Computed values

Crystal	Case	Method	Remark	Quadrupole coupling C_Q of ¹⁷O [MHz]
a-InGaZnO4 (low density, 5.24 g/cc)	O atom (bonded to 1 Ga and 3 Zn; 3.74 Å from the defect) at an O vacancy (charge +2; the missing O was bonded to 1 In, 1 Ga and 1 Zn; nearest metals In at 1.8 Å, Zn at 2.1 Å, Ga at 2.5 Å, Zn at 2.8 Å and Zn at 3.1 Å)	HSE06 on r2SCAN geometries	such values missed their lab check; a learned potential made the glass; includes a lasting rearrangement of the glass	1.75